First-principles data

r2SCAN meta-GGA predicts that tetragonal LiNaCl2 (P4/mmm, No. 123) (remark: doubtful: the result may have an error that comes from the set-up or the analysis) has a Γ-point frequency of the computational cell's topmost phonon branch of 411.2 cm⁻¹.
DFT (PBEsol) predicts that rhombohedral NbTaLiNaO6 (R3, No. 146) has a formation energy per atom of -2.6 eV per atom.